Computed values

crystal; case; functional; remark; E_seg vs. substitutional solute in bulk CuAl2 (E_seg < 0: segregation favored) [eV]
theta-phase CuAl2, (101)[010] symmetric tilt GB, Mo on Al site; one Al atom replaced by solute per 0.92 nm² of GB, 2.4 Å from the boundary plane; DFT (r2SCAN); "not checked against measurements; a lower structure of the clean boundary exists"; -0.12